Simulation summary

L12 Ni3Co [Pm-3m]
functional: HSE06
remark: without LO-TO splitting
maximum zone-center phonon frequency (no LO-TO splitting): 296 1/cm

Ga₂Al₂N₃Sb [P3m1], at 5 GPa
functional: PBEsol
lowest q = 0 optical phonon frequency ν_opt (minus sign if imaginary): 15.80 1/cm

CV₂ [P3̄m1], +3% uniaxial strain along [0001], other dimensions held
functional: PBEsol
lowest q = 0 optical phonon frequency ν_opt (minus sign if imaginary): 221.6 1/cm

AgNiP [P6̄m2]
functional: GAM
remark: doubtful: it relaxed to a cell whose proportions differ from the given one's by over 8%
lowest q = 0 optical phonon frequency ν_opt (minus sign if imaginary): 96.24 1/cm

HfPtTi₂S₈ [P3m1]
functional: rVV10
formation energy from the elements: -1.25 eV atom⁻¹

Al₅N₃PAs [Imm2]
functional: PBEsol
formation energy from the elements: -0.82 eV atom⁻¹

Hf2CSe [R3m]
functional: PBEsol
remark: without LO-TO splitting
maximum zone-center phonon frequency (no LO-TO splitting): 585 1/cm

YNi₃Al₂ [Cmmm]
functional: HSE06
density of states within about 0.2 eV of the Fermi energy: 0.540 states/eV per atom